Within r2SCAN meta-GGA, Al$_{7}$Ta (Fm$\bar{3}$m, No. 225) is found to have a G of 32 GPa and an E of 89 GPa.

The (0 0 1) face of Rh$_{2}$Mo (Cmcm, No. 63) was studied in r2SCAN meta-GGA, where its vacuum work function equals 4.81 eV.

Within r²SCAN+rVV10, SrSb$_{2}$ (C2/m, No. 12) is found to have a calculated E$_{g}$ of 0.00 eV.

Within r2SCAN meta-GGA, ZnLa$_{2}$Si (P2$_{1}$/m, No. 11) is found to have a ρ of 5.74 g/cm3, a formation energy with respect to competing phases of 15 meV/atom, a crystal binding energy relative to isolated atoms of 4.09 eV per atom and a density of states at the Fermi level of 0.56 per eV per atom.